Calculated properties

At the the bands' velocities (r²SCAN, with PBEsol's spin-orbit correction) level, TaNb2C2 (R-3m, rhombohedral) shows a ħω_p (r²SCAN) of 5.03 eV. According to r²SCAN, ordered Mg0.8Cd0.2Se (Cmc21, orthorhombic) (temperature: 300) has a lattice thermal conductivity along the most conductive direction at 300 K (BTE, r2SCAN) of 7.91 W/(m·K), a lattice contribution to the thermal conductivity at 300 K (directional average, single isotope per element, r2SCAN + BTE) of 6.41 W/(m·K), a four-phonon contribution to the total scattering rate of heat-carrying phonons at 300 K (BTE, r2SCAN) of 14.9 %, a phonon mean free path at which the normalized cumulative κ_L reaches 0.5 (BTE with r2SCAN, T = 300 K) of 110.6 nm, a κ_lat along the a axis at 300 K from the phonon Boltzmann equation in r2SCAN of 4.89 W/(m·K) and a b-axis κ_l at T = 300 K obtained by solving the BTE with the r²SCAN functional of 5.71 W/(m·K). According to r²SCAN+U+rVV10, Ag2CuCoO4 (P2/m, monoclinic) has a bulk elastic modulus of 176 GPa. At the r²SCAN level, TiAl3-type TaGa3 (wavelength: 2880, thickness: 10) shows a minimum ħω_p over polarizations of 2.45 eV, an E_p,mid/E_p,max of the three principal plasma energies of 1, a reflectance at 2880 nm of 46 %, a plasmonic quality factor −ε_1/ε_2 at 2880 nm of 0.02, a lightness L* of 77 and an a* of 2. Experiment gives CdSnP2 (I-42d) an electronic permittivity of 10 (chalcopyrite). According to HSE06, on the structure from r²SCAN, CdSnP2 chalcopyrite has a HSE06 electronic dielectric constant of 9.74. According to r²SCAN, Li2Ga7 (Cm, monoclinic) has a mass density of 4.90 g/cm^3, a formation energy ΔE_cp relative to the most competing phases of -28 meV per atom and a cohesive energy of 2.79 eV per atom. According to r²SCAN, the Ti2HgN(20-21) surface (P63/mmc, hexagonal) has an E_surf of 1.75 J m-2. At the a switching path (energies and Berry phases in r²SCAN+rVV10) level, Y3GaO6 (Cmc21, orthorhombic) shows an ideal switching field of 192.0 MV/cm. According to r²SCAN+rVV10, delafossite LaCuO2 has an E_form of -2.50 eV per atom. According to r²SCAN, CrNiAs2 (P-3m1, trigonal) has an E_form of -0.29 eV per atom. According to r²SCAN, Na2NbF7 (C2/c, monoclinic) has an E_form of -3.30 eV per atom. At the HSE06 with spin-orbit coupling where it matters, at 300 K level, CuGa2AsSe2 (I-4m2, tetragonal) shows a m*_DOS,e (HSE06) of 0.09 m0. According to r²SCAN+U+rVV10, BaCoO2 (P3121, trigonal) has a maximum local moment m_max of 2.37 Bohr magnetons, a μ_0M of 0.00 T and an energy of the lowest non-ferromagnetic order relative to the ferromagnetic state of -76 meV per magnetic atom. At the Boltzmann equation in PET-MAD, on a structure that the potential relaxed and DFT didn't level, ZnGa2Te4 (I-4, tetragonal) (temperature: 300, grain: 20) shows a mean lattice thermal conductivity κ_L at 300 K (BTE, machine learning potential) of 6.10 W/(m·K), a MLIP-BTE lattice thermal conductivity κ_L in the best-conducting direction at 300 K of 6.76 W/(m·K), a lattice thermal conductivity along the least conductive direction at 300 K (BTE, machine-learned potential) of 5.77 W/(m·K), a MLIP-based Boltzmann-transport lattice thermal conductivity anisotropy (highest/lowest direction) at 300 K of 1.17, a Tr(κ_L)/3 of the isotope-pure crystal at 300 K from the phonon Boltzmann equation with an ML interatomic potential of 6.28 W/(m·K) and a mean frequency-normalised phonon linewidth at 300 K from MLIP-based Boltzmann transport of 0.80 %. According to r²SCAN, the (10-1) surface of Co3Al2B2 (P2/m) has a WF of 4.36 eV. According to r²SCAN, the NiIrP(210) surface (F-43m, cubic) (spin polarization neglected) has an E_surf of 1.64 J m-2. According to derived from AMSET without the carriers' screening of phonons (r²SCAN's bands fitted to HSE06's, with spin-orbit coupling), and from the phonons' Boltzmann equation (r²SCAN), LaCoN3 (C2/m, monoclinic) has a peak n-type ZT at 900 K with the lattice thermal conductivity scaled from 300 K of 0.922. At the r²SCAN level, BaNd2O4 (Pnma) shows an ε_∞ of 4.21, a lowest optical phonon frequency ω_opt(Γ) of 47 1/cm and a wavenumber of the highest vibrational mode at the Brillouin zone center with TO–LO splitting of 571 1/cm. At the Boltzmann equation in the hybrid HSE06 level, AuCrSe2 (R-3m, rhombohedral) (remark: without scattering by spins) shows a ratio of largest to smallest principal lattice thermal conductivity at 300 K from the phonon Boltzmann equation at the HSE06 level of 1.60, a LTC in the most thermally resistive direction at 300 K from the phonon Boltzmann equation at the HSE06 level of 10.85 W/(m·K) and a directionally averaged HSE06 κ_L at 300 K of 13.01 W/(m·K). At the Boltzmann equation in r²SCAN, with Ca's mass set to 24.3 level, CaMgZnAs2 (P3m1, trigonal) (temperature: 300, mass of: Ca, mass: 24.3) shows an orientation-averaged phonon thermal conductivity at 300 K from the Boltzmann transport equation using r²SCAN and a modified mass for one element of 4.29 W/(m·K), a phonon thermal conductivity κ_ph in the highest-κ direction at 300 K, from the Boltzmann equation with r2SCAN and a modified mass for one element of 4.77 W/(m·K), a smallest principal component of the lattice thermal conductivity tensor at 300 K from the Boltzmann transport equation with r²SCAN and a modified mass for one element of 3.32 W/(m·K), a lattice thermal conductivity anisotropy κ_max/κ_min at 300 K with one element's mass changed (BTE, r2SCAN) of 1.44, a r2SCAN BTE isotope-pure κ_ph at T = 300 K, averaged over directions, with one element assigned a different mass of 4.36 W/(m·K) and a mean relative phonon linewidth at 300 K (BTE, r2SCAN, one element's mass changed) of 1.50 %. According to r²SCAN, Ti2AlN (Cmcm, orthorhombic) (spin polarization neglected) has an E_form of -1.22 eV per atom. At the r²SCAN+rVV10 level, the CaRhBi(010) surface (Pnma, orthorhombic) shows an E_surf of 1.01 J m-2. According to r²SCAN+rVV10, BaAuSn (Imm2, orthorhombic) has a volume per atom of 28.7 Å³/atom. At the r²SCAN level, the FeCo4Ni4(100) surface (I4/mmm, tetragonal) shows an E_surf of 2.54 J m-2.